DFT results

Task: estimate the r2SCAN+rVV10 result for AlMg$_2$NaS$_4$ [Pmn2$_1$].
Answer: bulk modulus B 53 GPa

Task: estimate the r2SCAN result for PbGeO4 [I41/a].
Answer: cell volume per atom 11 A^3/atom